Calculated properties

According to r2SCAN+rVV10, the reaction Zr(NEtMe)4 → Zr(NEtMe)3* + NEtMe* (dissociative adsorption) on TiN(100) surface, no adsorbates or surface termination groups (1.16 nm² cell) (remark: crowded by its periodic images; the saddle covers only a later part of the step) has a Zr-N distance at the transition state (a bond that the reaction breaks) of 3.56 Å and a lower bound on the transition state's imaginary frequency of 113 cm-1.